With HSE06 ΔSCF on r2SCAN+rVV10 geometries, we obtain for a C atom (in a molecule with no bond to the surface; bonded to H and 2 C; one of 5 alike) of intact adsorbed SiPh(OMe)3 on a-SiO₂ with OH coverage of 4.1 nm⁻² (surface coverage 0.69 nm⁻²) (remark: not checked against measurements; one small patch, and a learned potential made the glass; the surface is metastable, as it has a lower form) a core-level C 1s binding-energy shift (relative to C bonded to H and 2 C in gaseous SiPh(OMe)3, 1.39 and 1.39 Å from its heavy neighbours) of -0.59 eV.